CaSn3O4 (P-62c); DFT-r2SCAN; formation enthalpy -1.76 eV per atom
AuGaTeSe (I212121); DFT-HSE06; formation enthalpy -0.36 eV per atom
BePd2 (I4/mmm); DFT-PBEsol; formation enthalpy -0.52 eV per atom
Li6AsBi (P-6m2); DFT-r2SCAN; formation enthalpy -0.72 eV per atom